fluorinated (-111) facet of m-HfO2 (θ_F = 18.3 nm⁻²), surface F atom (bonded to 2 Hf; 0.9 Å below the surface's top heavy atom; one of 9 alike)
functional: PBEsol ΔSCF on r2SCAN+rVV10 geometries
remark: its lab check passed, but had no case like this; the surface is metastable, as it has a lower form
F 1s CEBE (vs. vacuum, calibrated to one measured line): 692.08 eV

bare Pnma-NiSi(010) (shortest cell edge along b), F atom (bonded to W, and to Ni of the surface) of intact adsorbed WF6, surface coverage 0.89 nm⁻²
functional: RPBE ΔSCF on r2SCAN+rVV10 geometries
remark: its lab check passed, but had no case like this; the thin slab distorts; the surface is metastable, as it has a lower form; partly dissociated, with a bond stretched by over 18%; at best metastable, as a reacted form is lower
F 1s binding energy (referenced to the Fermi level, calibrated to one measured line): 684.64 eV

clean (111) surface of iridium, F atom (bonded to Ir of the surface) of the adsorbed product of the step MoF6 → MoF5* + F*, surface coverage 0.98 nm⁻²
functional: PBEsol ΔSCF on r2SCAN+rVV10 geometries
remark: its lab check passed, but had no case like this; the product may have lower forms
F 1s binding energy (referenced to the Fermi level, calibrated to one measured line): 681.91 eV

α-cristobalite SiO2(101) slab with single (Q3) silanols at a coverage of 4.9 nm⁻², F atom (in F4HOW; bonded to W; one of 4 alike) of the adsorbed product of the step O-WF5* + H2O → O-WF4(OH)* + HF (earlier: WF6 binds at O-H and loses F as HF), surface coverage 0.61 nm⁻²
functional: HSE06 ΔSCF on r2SCAN+rVV10 geometries
remark: its lab check passed, but had no case like this; the product may have lower forms; less sure, as electrons probably drifted into a level that the hole pulls down
F 1s BE (vs. E_vac of the adsorbate-free surface, one-point calibration to experiment): 691.37 eV

a-Si3N4 surface at coverages of 4.3 nm⁻² for NH2 and 4.3 nm⁻² for NH, F atom (bonded to Si of the surface) of reacted SiF4 (split into F3Si (on N) and F (on Si)), surface coverage 0.86 nm⁻²
functional: r2SCAN ΔSCF on r2SCAN+rVV10 geometries
remark: its lab check passed, but had no case like this; one small patch, and a learned potential made the glass; the surface is metastable, as it has a lower form; other products may be lower
F 1s BE (vs. E_vac of the adsorbate-free surface, one-point calibration to experiment): 689.84 eV

clean (111) surface of rhodium, F atom (bonded to S, and to Rh of the surface; one of 2 alike) of intact adsorbed SF4, surface coverage 1.01 nm⁻²
functional: RPBE ΔSCF on r2SCAN+rVV10 geometries
remark: its lab check passed, but had no case like this
F 1s binding energy (referenced to the Fermi level, calibrated to one measured line): 683.87 eV

hydroxylated α-Al2O3(0001), with 15.3 bridging OH per nm², F atom (bonded to Ti; accepting 2 H bonds from O; one of 2 alike) of intact adsorbed TiF4, coverage 0.73 per nm²
functional: HSE06 ΔSCF on r2SCAN+rVV10 geometries
remark: its lab check passed, but had no case like this
F 1s BE (vs. E_vac of the adsorbate-free surface, one-point calibration to experiment): 689.08 eV

amorphous SiO2 on amorphous InGaZnO4, added F atom (bonded to 2 In at 2.10 to 2.17 Å with an angle of 175°; 1.3 Å into the amorphous InGaZnO4 from the interface) at an O vacancy with added 2 F (charge 0; 1.3 Å into the amorphous InGaZnO4 from the interface) in a stack
functional: r2SCAN ΔSCF on HSE06 geometries
remark: atoms' shifts narrowly missed their lab check; one small model of the interface
F 1s core-electron binding energy (CEBE) relative to E_v of amorphous InGaZnO4, after one-point calibration to experiment: 683.24 eV

bare TiN (100) substrate, F atom (in C4F6; bonded to C; F-C 1.30 Å; one of 2 alike) of reacted octafluorocyclobutane (split into C4F6 (on Ti) and 2 × F (on Ti)), surface coverage 0.86 nm⁻²
functional: PBEsol ΔSCF on r2SCAN+rVV10 geometries
remark: its lab check passed, but had no case like this; other products may be lower; a charge-transfer final state, so the main line may lie higher
F 1s binding energy (referenced to the Fermi level, calibrated to one measured line): 689.08 eV

Ru(0001) with one hcp-bound O atom per four top-layer Ru atoms (2×2 periodicity), F atom (bonded to B; one of 2 alike) of intact adsorbed BF3, surface coverage 0.99 nm⁻²
functional: PBEsol ΔSCF on r2SCAN+rVV10 geometries
remark: its lab check passed, but had no case like this
F 1s binding energy (referenced to the Fermi level, calibrated to one measured line): 685.23 eV

4H-SiC(11-20)/SiO2 interface structure, added F atom (bonded to 1 Si at 1.58 Å; 0.6 Å into the amorphous SiO2 from the interface) at a Si dangling bond (backed by three C) with added F (charge +1; spin moment 1 μB; at the interface) in a stack
functional: r2SCAN ΔSCF on HSE06 geometries
remark: atoms' shifts narrowly missed their lab check; one small model of the interface; the mean of any spin-split line; includes a wider rearrangement of the stack
F 1s core-level binding energy referenced to the VBM of 4H-SiC and calibrated against one experimental peak: 685.21 eV

bare InP (110) substrate, F atom (bonded to P of the surface) of reacted XeF2 (split into Xe (with no bond to the surface), F (on P) and F (on In)), surface coverage 0.68 nm⁻²
functional: r2SCAN ΔSCF on r2SCAN+rVV10 geometries
remark: its lab check passed, but had no case like this; other products may be lower
F 1s BE (vs. E_vac of the adsorbate-free surface, one-point calibration to experiment): 690.80 eV

fluorinated m-ZrO2(001) with 7.5 bridging F/nm², surface F atom (bonded to 2 Zr; 0.6 Å below the surface's top heavy atom; one of 4 alike)
functional: HSE06 ΔSCF on r2SCAN+rVV10 geometries
remark: its lab check passed, but had no case like this
F 1s CEBE (vs. vacuum, calibrated to one measured line): 691.13 eV

gaseous trifluoroacetylacetone (enol) (Htfac), F atom (bonded to C; one of 3 alike), isolated molecule
functional: RPBE ΔSCF on r2SCAN+rVV10 geometries
F 1s CEBE (vs. vacuum, calibrated to one measured line): 693.73 eV
F 1s binding energy shift relative to F bonded to H in gas-phase HF: -0.58 eV

Cl-terminated Si(100)-(2×1) (one Cl per dimer atom), F atom (bonded to Hf; F-Hf 1.96 Å) of intact adsorbed HfF4, surface coverage 0.85 nm⁻²
functional: HSE06 ΔSCF on r2SCAN+rVV10 geometries
remark: its lab check passed, but had no case like this; at best metastable, as a reacted form is lower
F 1s BE (vs. E_vac of the adsorbate-free surface, one-point calibration to experiment): 690.05 eV

bare MgO (100) substrate, F atom (bonded to Mg of the surface) of reacted CF2 (split into CO (with O from the slab, on Mg) and 2 × F (on Mg)), surface coverage 0.71 nm⁻²
functional: r2SCAN ΔSCF on r2SCAN+rVV10 geometries
remark: its lab check passed, but had no case like this; other products may be lower
F 1s BE (vs. E_vac of the adsorbate-free surface, one-point calibration to experiment): 686.89 eV